A surface Ru atom (bonded to 3 H and 9 Ru, and to C of the adsorbate; 0.2 Å above the adsorbate-free surface's top heavy atom) beside intact adsorbed CH3 on Ru(0001) slab with H adatoms in threefold fcc sites at full monolayer coverage (coverage 0.99 per nm²) was studied in r2SCAN on r2SCAN+rVV10 geometries (remark: at best metastable, as a reacted form is lower), where its ground-state Bader charge of Ru equals 0.28 e and its final-state Bader charge of Ru, including the core-hole charge equals -0.06 e.